Computed values

r²SCAN run on WSSe, nanosheet finished: electron affinity = 3.68 eV
revPBE run on ordered In0.5Ga0.5Se, nanosheet (remark: doubtful) finished: electron affinity = 4.54 eV
PBEsol run on PdPtSe2S2, nanosheet, ε_biax = +1.6% in plane finished: electron affinity = 4.56 eV
SCAN run on SnBa3O4, nanosheet (remark: doubtful) finished: electron affinity = 2.29 eV
HSE06@PBE run on lead monoxide, nanosheet, ε_biax = -2% in plane finished: electron affinity = 1.78 eV
PBE+U run on NiHgCl4, nanosheet finished: electron affinity = 4.92 eV
r²SCAN+rVV10 run on WMoS4, sheet finished: electron affinity = 4.22 eV
PBE run on MoSeTe, sheet (remark: doubtful) finished: electron affinity = 3.53 eV